{"formula": "the reaction SiH2I2* → SiH2I* + I* on Si-terminated CoSi2(111) precovered with 9.0 Cl per nm²", "case": "1.12 nm² cell", "xc": "rev-vdW-DF2", "remark": "this method missed its lab check on clean surfaces' barriers; the surface itself rearranges; may include a further rebuilding of the surface; only an estimate, as no saddle converged", "forward activation barrier from the adsorbed reactant [eV]": 2.72, "E_TS relative to the gas-phase reactant [eV]": 2.34, "transition-state destabilisation relative to the clean surface, both energies referenced to the gas (positive = less stable) [eV]": 2.53}
{"formula": "Rh(111) (clean surface)", "case": "C atom (in C2H6N; bonded to 3 H and N; one of 2 alike) of the adsorbed product of the step Hf(NMe2)4 → Hf(NMe2)3* + NMe2*, adsorbate coverage of 1.01 per nm²", "xc": "RPBE ΔSCF on r2SCAN+rVV10 geometries", "remark": "not checked against measurements; the product may have lower forms", "core-level C 1s binding-energy shift (relative to C bonded to 3 H and N in gaseous Hf(NMe2)4, a mean over 8 such atoms, after adding the adsorbate-free surface's work function) [eV]": -0.74}
{"formula": "gaseous Ti(NHMe)(NMe2)3⁻", "case": "doublet, anion of: tris(dimethylamido)(methylamido)titanium", "xc": "ωB97X-D3(BJ)", "q_Hirshfeld(Ti) [e]": 0.42, "Hirshfeld partial charge on the NHCH3 group [e]": -0.33, "net Hirshfeld charge of each dimethylamido group [e]": -0.36, "Ti Hirshfeld spin population": 0.88, "Hirshfeld spin population on the methylamido ligand": 0.03, "spin population on each dimethylamido group from Hirshfeld partitioning": 0.03}
{"formula": "simulation model 2 of a non-crystalline SiO2 layer over non-crystalline InGaZnO4", "case": "O atom (bonded to 1 Ga at 2.05 Å, 2 Zn at 2.05 to 2.13 Å and 1 In at 2.09 Å; 2.9 Å from the defect's centre; 6.2 Å into the amorphous InGaZnO4 from the interface) at an O vacancy with added F (charge +1; 3.5 Å into the amorphous InGaZnO4 from the interface) in a stack", "xc": "HSE06 ΔSCF", "remark": "atoms' shifts narrowly missed their lab check; one small model of the interface", "O 1s BE shift vs. the same atom without the defect [eV]": 0.58}
{"formula": "extra O atom at an interstitial site near the amorphous HfO2/amorphous SiO2 interface", "case": "interface 2, 2.1 Å inside the a-HfO2, the 0 charge state binding to 1 Hf and 1 Si, the -2 state to 2 Hf and 1 Si", "xc": "TASK", "remark": "one site in one model; the defect moves or rebonds away from this site; its depth differs with its charge; the same calculation in HSE06 missed its lab check", "defect level (0/-2) above E_V of a-HfO2 [eV]": 1.11}
{"formula": "the reaction SiH3CH3* → SiH2CH3* + H* on Co/Si-terminated CoSi(100) precovered with 3.4 CO per nm²", "case": "1.17 nm² cell", "xc": "RPBE//rev-vdW-DF2", "remark": "the clean surface's value is doubtful", "transition-state destabilisation relative to the clean surface, both energies referenced to the gas (positive = less stable) [eV]": -0.05}
{"formula": "amorphous In-Ga-Zn oxide (In:Ga:Zn = 5:1:6)", "case": "O atom (bonded to 2 In and 2 Zn; 3.72 Å from the defect) at an O vacancy (charge +2; the missing O was bonded to 2 In and 1 Ga; nearest metals Ga at 1.8 Å, In at 2.4 Å, In at 2.6 Å, Zn at 3.2 Å and In at 3.5 Å)", "xc": "DFT-r2SCAN", "remark": "not checked against measurements; a learned potential made the glass; without the cell's charged background, about 0.2 eV higher per unit of positive charge; with the core hole its sign may differ", "ΔE_B(O 1s, initial state) with respect to the pristine-film O average [eV]": 0.26, "initial-state O 1s core-level binding energy shift relative to the same atom in the defect-free structure [eV]": -0.10}
{"formula": "Q³ α-cristobalite SiO2(101) surface (4.9 SiOH nm⁻²)", "case": "band of the bend of OH bonded to Si (mixed with the Si-O stretch of OH bonded to Si; motion of the slab's own bonds; the 3rd highest in wavenumber of 3 such; 2 modes per cell) at the reacting site before the step Hf-O-H* + TiCl4 → Hf-O-TiCl3* + HCl (earlier: HfCl4 binds at O-H and loses Cl as HCl, then H2O replaces the grafted group's Cl with OH, releasing HCl (three times)), cell covering 1.6 square nanometres", "xc": "r2SCAN+rVV10", "proportion of the band due to the named motion [%]": 48}